Calculated properties

With HSE06, we obtain for MoVSnS6 [P3m1] (P = 4 GPa) a magnetic moment of 0.1 μB/atom.